| Compound | Symmetry | Functional | Average distance from the Mn site to its 6 nearest neighbors [Å] |
|---|---|---|---|
| Mg1 Mn2 O3 | C2/m, no. 12 | GGA-PBEsol | 2.183 |
| Sr2MnPbTe4 | P2/m | r²SCAN | 3.075 |